Calculated properties

compound  symmetry  theory  result
P2H  C2/m  r²SCAN+rVV10  gap slope with pressure -260 meV/GPa; computed gap slope with log volume 3.76 eV; computed least direct gap slope with log volume 4.06 eV; hydrostatic bulk modulus 14.4 GPa
K3WOS3Cl  Pca21  r²SCAN+rVV10  gap slope with pressure -2.8 meV/GPa; computed gap slope with log volume 0.06 eV; computed least direct gap slope with log volume 0.06 eV; hydrostatic bulk modulus 22.4 GPa
titanium niobate (TiNb2O7)  Cm  r2SCAN meta-GGA  gap slope with pressure 1.4 meV/GPa; computed gap slope with log volume -0.25 eV; hydrostatic bulk modulus 177 GPa
Sr2VS4  P21/m  r²SCAN+rVV10  gap slope with pressure -32.0 meV/GPa; computed gap slope with log volume 1.17 eV; computed least direct gap slope with log volume 0.43 eV; log moment slope with log volume 0.39; hydrostatic bulk modulus 36.5 GPa